| Formula | System | Theory | Remark | Result |
|---|---|---|---|---|
| amorphous In-Ga-Zn oxide (In:Ga:Zn = 1:3:6) | O atom (bonded to 1 In, 2 Ga and 1 Zn; 2.91 Å from the defect) at an O vacancy (charge +2; the missing O was bonded to 1 In and 2 Zn; nearest metals In at 2.1 Å, Zn at 2.3 Å, Zn at 3.0 Å, Ga at 3.3 Å and Zn at 3.4 Å) | r2SCAN meta-GGA | not checked against measurements; a learned potential made the glass; without the cell's charged background, about 0.2 eV higher per unit of positive charge; with the core hole its sign may differ | initial-state O 1s binding-energy shift (relative to its element's mean in the defect-free film) 0.87 eV; initial-state O 1s binding-energy shift (relative to the same atom without the defect) 0.25 eV |
| amorphous ternary oxide containing indium and zinc in a mole ratio of 1 to 1 | O atom (bonded to 1 In and 3 Zn; 3.73 Å from the defect) at interstitial H (charge -1; as H on metal; nearest metals Zn at 1.8 Å, In at 1.9 Å, Zn at 2.0 Å, Zn at 3.0 Å and In at 3.1 Å) | r2SCAN meta-GGA | not checked against measurements; a learned potential made the glass; it may ionize in a larger cell; usually not the lowest form at this charge; without the cell's charged background, about 0.2 eV higher per unit of positive charge; with the core hole its sign may differ | initial-state O 1s binding-energy shift (relative to its element's mean in the defect-free film) -0.46 eV; initial-state O 1s binding-energy shift (relative to the same atom without the defect) -0.06 eV |
| amorphous In-Ga-Zn oxide (In:Ga:Zn = 2:1:3) | O atom (bonded to 2 In, 1 Ga and 1 Zn; 2.73 Å from the defect) at interstitial H (charge +1; as a hydroxyl; nearest metals Zn at 2.3 Å, Zn at 2.4 Å, Ga at 2.5 Å, In at 2.9 Å and In at 2.9 Å) | r2SCAN meta-GGA | not checked against measurements; a learned potential made the glass; without the cell's charged background, about 0.2 eV higher per unit of positive charge; with the core hole its sign may differ | initial-state O 1s binding-energy shift (relative to its element's mean in the defect-free film) -0.07 eV; initial-state O 1s binding-energy shift (relative to the same atom without the defect) -0.12 eV |
| non-crystalline InGaZnO4 | O atom (bonded to 1 Ga and 2 Zn; 3.25 Å from the defect) at an O vacancy (charge +2; the missing O was bonded to 1 In, 1 Ga and 1 Zn; nearest metals In at 2.2 Å, Ga at 2.4 Å, Zn at 2.7 Å, Zn at 2.8 Å and In at 3.2 Å) | r2SCAN meta-GGA | not checked against measurements; a learned potential made the glass; without the cell's charged background, about 0.2 eV higher per unit of positive charge; with the core hole its sign may differ | initial-state O 1s binding-energy shift (relative to its element's mean in the defect-free film) 0.06 eV; initial-state O 1s binding-energy shift (relative to the same atom without the defect) 0.15 eV |
| In-Ga-Zn oxide (amorphous, 3:1:1 metal atomic ratio) | O atom (bonded to 2 In and 1 Zn; 3.21 Å from the defect) at an O vacancy (charge +2; the missing O was bonded to 2 In and 2 Zn; nearest metals Zn at 2.2 Å, In at 2.4 Å, In at 2.5 Å, Zn at 2.7 Å and Ga at 3.4 Å) | r2SCAN meta-GGA | not checked against measurements; a learned potential made the glass; without the cell's charged background, about 0.2 eV higher per unit of positive charge; with the core hole its sign may differ | initial-state O 1s binding-energy shift (relative to its element's mean in the defect-free film) 0.33 eV; initial-state O 1s binding-energy shift (relative to the same atom without the defect) 0.29 eV |
| In-Ga-Zn oxide (amorphous, 4:1:1 metal atomic ratio) | O atom (bonded to 2 In and 1 Zn; 2.40 Å from the defect) at interstitial H (charge -1; as H on metal; nearest metals In at 1.9 Å, In at 2.2 Å, In at 2.5 Å, In at 2.6 Å and Zn at 3.2 Å) | r2SCAN meta-GGA | not checked against measurements; a learned potential made the glass; usually not the lowest form at this charge; includes a lasting rearrangement of the glass; without the cell's charged background, about 0.2 eV higher per unit of positive charge; with the core hole its sign may differ | initial-state O 1s binding-energy shift (relative to its element's mean in the defect-free film) -0.38 eV; initial-state O 1s binding-energy shift (relative to the same atom without the defect) -0.26 eV |
| In-Ga-Zn oxide (amorphous, 1:1:2 metal atomic ratio) | O atom (bonded to 2 In and 2 Zn; 3.78 Å from the defect) at interstitial H (charge -1; as a hydroxyl; nearest metals Zn at 2.5 Å, Zn at 2.6 Å, Ga at 2.9 Å, In at 3.4 Å and Ga at 3.5 Å) | r2SCAN meta-GGA | not checked against measurements; a learned potential made the glass; metals trap two of the electrons, and in HSE06 such forms are almost never as stable as charge +1; without the cell's charged background, about 0.2 eV higher per unit of positive charge; with the core hole its sign may differ | initial-state O 1s binding-energy shift (relative to its element's mean in the defect-free film) 0.34 eV; initial-state O 1s binding-energy shift (relative to the same atom without the defect) 0.25 eV |
| non-crystalline In2O3 | O atom (bonded to 4 In; 3.74 Å from the defect) at interstitial H (charge -1; as a hydroxyl; nearest metals In at 2.6 Å, In at 2.7 Å, In at 3.0 Å, In at 3.1 Å and In at 3.2 Å) | r2SCAN meta-GGA | not checked against measurements; a learned potential made the glass; it may ionize in a larger cell; metals trap two of the electrons, and in HSE06 such forms are almost never as stable as charge +1; includes a lasting rearrangement of the glass; without the cell's charged background, about 0.2 eV higher per unit of positive charge; with the core hole its sign may differ | initial-state O 1s binding-energy shift (relative to its element's mean in the defect-free film) -0.04 eV; initial-state O 1s binding-energy shift (relative to the same atom without the defect) -0.27 eV |
| In-Ga-Zn oxide (amorphous, 2:2:1 metal atomic ratio) | O atom (bonded to 1 In, 1 Ga and 1 Zn; 1.94 Å from the defect) at interstitial H (charge -1; as a hydroxyl; nearest metals Ga at 2.4 Å, Zn at 2.4 Å, Ga at 2.6 Å, In at 2.8 Å and Zn at 2.9 Å) | r2SCAN meta-GGA | not checked against measurements; a learned potential made the glass; it may ionize in a larger cell; metals trap two of the electrons, and in HSE06 such forms are almost never as stable as charge +1; without the cell's charged background, about 0.2 eV higher per unit of positive charge; with the core hole its sign may differ | initial-state O 1s binding-energy shift (relative to its element's mean in the defect-free film) -0.20 eV; initial-state O 1s binding-energy shift (relative to the same atom without the defect) 0.24 eV |
| In-Ga-Zn oxide (amorphous, 5:1:3 metal atomic ratio) | O atom (bonded to 2 In and 2 Zn; 3.25 Å from the defect) at an O vacancy (charge 0; the missing O was bonded to 3 In and 1 Zn; nearest metals Zn at 1.6 Å, In at 2.0 Å, In at 2.2 Å, In at 2.4 Å and In at 3.6 Å) | r2SCAN meta-GGA | not checked against measurements; a learned potential made the glass; it may ionize in a larger cell; with the core hole its sign may differ | initial-state O 1s binding-energy shift (relative to its element's mean in the defect-free film) 0.09 eV; initial-state O 1s binding-energy shift (relative to the same atom without the defect) -0.10 eV |
| amorphous In-Ga oxide (In:Ga = 1:5) | O atom (bonded to 3 Ga; 2.93 Å from the defect) at an O vacancy (charge 0; the missing O was bonded to 1 In and 2 Ga; nearest metals In at 1.5 Å, Ga at 1.8 Å, Ga at 2.5 Å, Ga at 3.4 Å and Ga at 3.7 Å) | r2SCAN meta-GGA | not checked against measurements; a learned potential made the glass; with the core hole its sign may differ | initial-state O 1s binding-energy shift (relative to its element's mean in the defect-free film) -0.03 eV; initial-state O 1s binding-energy shift (relative to the same atom without the defect) 0.20 eV |
| In-Ga-Zn oxide (amorphous, 3:1:2 metal atomic ratio) | O atom (neighbours Zn at 1.97 Å (which has 4 O), Zn at 1.99 Å (5 O), Zn at 2.00 Å (4 O), Ga at 2.04 Å (5 O)), defect-free, quenched sample 2 | r2SCAN meta-GGA | not checked against measurements; a learned potential made the glass | initial-state O 1s binding-energy shift (relative to its element's mean in the defect-free film) -0.68 eV |
| In-Ga-Zn oxide (amorphous, 2:1:2 metal atomic ratio) | O atom (bonded to 3 In and 1 Ga; 3.11 Å from the defect) at an O vacancy (charge 0; the missing O was bonded to 2 In and 2 Zn; nearest metals In at 2.0 Å, In at 2.2 Å, Zn at 2.6 Å, Zn at 3.1 Å and In at 3.7 Å) | r2SCAN meta-GGA | not checked against measurements; a learned potential made the glass; it may ionize in a larger cell; with the core hole its sign may differ | initial-state O 1s binding-energy shift (relative to its element's mean in the defect-free film) -0.11 eV; initial-state O 1s binding-energy shift (relative to the same atom without the defect) -0.17 eV |
| amorphous ternary oxide containing indium and gallium in a mole ratio of 1 to 2 | O atom (bonded to 3 Ga; 2.88 Å from the defect) at an O vacancy holding two H (charge 0; as two H on metals; the missing O was bonded to 1 In and 2 Ga; nearest metals Ga at 1.9 Å, In at 2.4 Å, In at 3.1 Å, Ga at 3.3 Å and Ga at 3.4 Å) | r2SCAN meta-GGA | not checked against measurements; a learned potential made the glass; includes a lasting rearrangement of the glass; with the core hole its sign may differ | initial-state O 1s binding-energy shift (relative to its element's mean in the defect-free film) 0.40 eV; initial-state O 1s binding-energy shift (relative to the same atom without the defect) 0.13 eV |
| amorphous ternary oxide containing indium and zinc in a mole ratio of 1 to 2 | O atom (bonded to 2 In and 1 Zn; 3.98 Å from the defect) at an O vacancy (charge 0; the missing O was bonded to 1 In and 3 Zn; nearest metals In at 1.9 Å, Zn at 2.0 Å, Zn at 2.5 Å, Zn at 2.6 Å and Zn at 3.3 Å) | r2SCAN meta-GGA | not checked against measurements; a learned potential made the glass; the structure isn't a minimum in HSE06; includes a lasting rearrangement of the glass; with the core hole its sign may differ | initial-state O 1s binding-energy shift (relative to its element's mean in the defect-free film) -0.29 eV; initial-state O 1s binding-energy shift (relative to the same atom without the defect) -0.17 eV |
| amorphous In-Ga-Zn oxide (In:Ga:Zn = 10:1:1) | O atom (bonded to 3 In; 3.04 Å from the defect) at an O vacancy holding one H (charge -1; as H on metal; the missing O was bonded to 4 In; nearest metals In at 1.7 Å, In at 1.9 Å, In at 2.2 Å, In at 3.1 Å and In at 3.7 Å) | r2SCAN meta-GGA | not checked against measurements; a learned potential made the glass; it may ionize in a larger cell; metals trap two of the electrons, and in HSE06 such forms are almost never as stable as charge +1; without the cell's charged background, about 0.2 eV higher per unit of positive charge; with the core hole its sign may differ | initial-state O 1s binding-energy shift (relative to its element's mean in the defect-free film) -0.61 eV; initial-state O 1s binding-energy shift (relative to the same atom without the defect) -0.07 eV |